DFT results

According to r2SCAN meta-GGA, LaAgCu (space group P-6m2) (remark: doubtful: it includes the strain energy of another functional's geometry) has a formation energy of -0.23 eV per atom.
At the DFT (PBEsol) level, Pb2CaFeO4 (space group Pmmm) shows a formation energy of -1.33 eV per atom.
At the DFT (PBEsol) level, YSc2In2N5 (space group R3m) (remark: doubtful: it includes the strain energy of another functional's geometry) shows a formation energy of -1.13 eV per atom.
According to DFT (PBEsol), Cu3Co2Ni (space group P-3m1, #164) has a formation energy of 0.22 eV per atom.
At the vdW-DF-cx level, TiGeO4 (space group Cmmm, #65) (remark: doubtful: it includes the strain energy of another functional's geometry) shows a formation energy of -2.49 eV per atom.
At the DFT (PBE) level, BaNi9Sb5 (space group P63/mmc, #194) shows a formation energy of -0.32 eV per atom.
According to DFT (PBEsol), Pb2GaSbO6 (space group P4/mmm) has a formation energy of -1.46 eV per atom.
According to LAK, Pt2Ni2SiGe3 (space group Pm) (remark: doubtful: it includes the strain energy of another functional's geometry) has a formation energy of -0.32 eV per atom.
According to SevenNet-0 (machine-learned potential), Sr2ZrIrO6 (space group P4/mmm, #123) has a formation energy of -2.39 eV per atom.
According to DFT (PBE), TaNbO4 (space group Cmmm) has a formation energy of -2.58 eV per atom.
According to r2SCAN meta-GGA, ordered Y5Ge1.5Si1.5 (space group P-62m, #189) (remark: doubtful: it includes the strain energy of another functional's geometry) has a formation energy of -0.88 eV per atom.
At the DFT (PBEsol) level, Co2PtAl2 (space group I4/mmm, #139) (remark: doubtful: it includes the strain energy of another functional's geometry) shows a formation energy of -0.50 eV per atom.
At the DFT (PBE) level, ordered Mg0.5Zn0.5O (space group P3m1, #156) shows a formation energy of -2.02 eV per atom.
According to DFT (PBEsol), ordered InTe0.5S0.5 (space group Fmmm, #69) has a formation energy of -0.31 eV per atom.
Experiment gives InN (P63mc) a formation enthalpy of -0.104 eV/atom (298 K). At the DFT (PBE) level, wurtzite InN (space group P63mc, #186) shows a formation energy of 0.10 eV per atom.
According to DFT (PBE), ErNiAl4 (space group Cmcm, #63) has a formation energy of -0.54 eV per atom.
According to DFT (PBE), BaSb2 (space group P21/m) has a formation energy of -0.73 eV per atom.
At the DFT (PBE) level, Au2Ag2SnSb (space group Pmm2, #25) shows a formation energy of 0.02 eV per atom.
According to PET-MAD-S 1.6 (machine-learned potential), CsLuSeTe (space group Pmm2, #25) has a formation energy of -1.47 eV per atom.
According to SevenNet-l3i5 (machine-learned potential), Sn2GeC5 (space group P3m1, #156) has a formation energy of 1.20 eV per atom.
According to DFT (PBE), BaHfO2F2 (space group R3m) has a formation energy of -3.36 eV per atom.
According to optB88-vdW, YAlN2 (space group P3m1) has a formation energy of -1.69 eV per atom.
At the PBE+D3(BJ) level, ordered InSe0.5S0.5 (space group R3m, #160) shows a formation energy of -0.53 eV per atom.
At the r2SCAN meta-GGA level, Al3P2As (space group P3m1) shows a formation energy of -0.70 eV per atom.
At the r2SCAN meta-GGA level, ordered Sn0.5Ge0.5Te (space group Pmc21, #26) (remark: doubtful: it includes the strain energy of another functional's geometry) shows a formation energy of -0.11 eV per atom.
According to PET-OMAD-S (machine-learned potential), WNbAlN3 (space group P-62m, #189) has a formation energy of -0.88 eV per atom.
At the DFT (PBE) level, ordered Sn0.5Ge0.5Pb2 (space group P3m1, #156) shows a formation energy of 0.20 eV per atom.
According to r2SCAN meta-GGA, ordered In0.25Sc0.25Al0.5N (space group P-42m, #111) has a formation energy of -1.21 eV per atom.
At the MACE-MPA-0+D3(BJ) (machine-learned potential) level, RbNaSeO4 (space group P-3m1) shows a formation energy of -1.55 eV per atom.
At the DFT-LDA level, ScMn6Ge6 (space group P6/mmm, #191) shows a formation energy of -0.31 eV per atom.
At the DFT-LDA level, CdMgBr2I2 (space group Pmm2) shows a formation energy of -1.22 eV per atom.
At the PW91 level, Pb2ZrTiO6 (space group R3m) (remark: doubtful: it includes the strain energy of another functional's geometry) shows a formation energy of -2.43 eV per atom.